Simulation summary

Q: What does PBEsol give for LiZr3In4 (No. 139)?
A: The net moment is 0.00 μB per atom.

Q: What does r²SCAN give for Ti2MoPd (No. 123)?
A: The net moment is 0.00 μB per atom.

Q: What does r²SCAN give for Fe5CoGe6 (P2/m)?
A: The net moment is 0.00 μB per atom.

Task: estimate the r²SCAN+rVV10 result for AgPt2Se2S2 (No. 10).
Answer: net moment 0.00 μB per atom

Q: What does r²SCAN give for Fe3Ir (No. 123)?
A: The net moment is 2.38 μB per atom.

Task: estimate the r²SCAN+rVV10 result for CsRb(SH)2 (No. 87).
Answer: net moment 0.00 μB per atom

Q: What does optB86b-vdW give for Ba2AuBi (No. 225)?
A: The net moment is 0.00 μB per atom.

Q: What does r²SCAN+rVV10 give for Tl2Se2S (No. 36)?
A: The net moment is 0.00 μB per atom.

Task: estimate the r²SCAN result for Sr2RuTaO6 (No. 123) (remark: the magnetic order is undecided).
Answer: net moment 0.11 μB per atom

Task: estimate the r²SCAN+rVV10 result for Sc2GeSe (No. 123).
Answer: net moment 0.00 μB per atom

Task: estimate the HSE06 result for SnGeO4 (Cmmm).
Answer: net moment 0.00 μB per atom

Q: What does HSE06 give for Ag3Te2 (No. 12)?
A: The net moment is 0.00 μB per atom.

Task: estimate the r²SCAN result for Cu8Be (No. 139).
Answer: net moment 0.00 μB per atom

Q: What does r²SCAN+U give for CuAs2O6 (No. 12)?
A: The net moment is 0.00 μB per atom.

Task: estimate the r²SCAN result for Hf2TiN (No. 71).
Answer: net moment 0.00 μB per atom

Q: What does r²SCAN+U give for Gd2ZnTiO6 (P21/c)?
A: The net moment is 0.00 μB per atom.

Task: estimate the r²SCAN result for Mn24Fe5 (No. 42) (remark: the magnetic order is undecided).
Answer: net moment 0.00 μB per atom

Q: What does r²SCAN+rVV10 give for Cu2BeSnTe4 (No. 82)?
A: The net moment is 0.00 μB per atom.

Task: estimate the r²SCAN result for Y3Zr5O3N4 (No. 160).
Answer: net moment 0.00 μB per atom

Task: estimate the r²SCAN result for ScMnSi (No. 189).
Answer: net moment 0.00 μB per atom

Q: What does HSE06 give for Al2WO6 (No. 162)?
A: The net moment is 0.00 μB per atom.

Task: estimate the r²SCAN result for NbMo7 (No. 123).
Answer: net moment 0.00 μB per atom

Task: estimate the r²SCAN+U result for Ni3Mo2O8(TeO3) (C2/m).
Answer: net moment 0.00 μB per atom

Task: estimate the r²SCAN result for Ta2PtBe2 (P4/mbm).
Answer: net moment 0.00 μB per atom

Task: estimate the r²SCAN result for Sr8Bi4OF2 (No. 139).
Answer: net moment 0.00 μB per atom

Task: estimate the r²SCAN result for Dy5Co2Au (No. 140) (remark: 4f moments left out).
Answer: net moment 0.00 μB per atom

Task: estimate the r²SCAN result for Mg3SbN (No. 221).
Answer: net moment 0.00 μB per atom

Task: estimate the r²SCAN+U result for Mg3FeGe2O8 (No. 26).
Answer: net moment 0.00 μB per atom

Q: What does r²SCAN+rVV10 give for Sc3AuO (Imma)?
A: The net moment is 0.00 μB per atom.

Q: What does r²SCAN give for Zn4Se3S (No. 160)?
A: The net moment is 0.00 μB per atom.

Task: estimate the r²SCAN result for Ti2BC (Cmcm).
Answer: net moment 0.00 μB per atom

Task: estimate the r²SCAN+rVV10 result for Ag2HgSnTe2Se2 (No. 5).
Answer: net moment 0.00 μB per atom